At the DD-RSH-CAM level, BaWSe4 (space group I41/amd) (-1% biaxial strain in the (001) plane) shows a calculated band gap of 2.17 eV.

At the DFT-LDA level, RuNiGe2 (space group Fm-3m) shows a calculated band gap of 0.00 eV.